Simulation summary

crystal; system; theory; remark; QTAIM charge of the attacked Ge center [e]; Bader charge q(Ge) of the leaving atom [e]; q_Bader(Cl of the molecule) [e]; AIM charge on the hydrogen atom being transferred [e]
a-GeSe; reaction Ge-Ge + HCl → Ge-Cl + H-Ge of one molecule with one Ge-Ge bond, at one 2.58 Å bond picked for a low transition state, with the attacked Ge bonded to 3 Se and 1 Ge, and the leaving Ge to 1 Se and 2 Ge at angles of 93° and 97° to the bond, in the product; r²SCAN+rVV10; "a learned potential made the glass; the attacked bond doesn't fully break"; 0.89; 0.63; -0.62; -0.26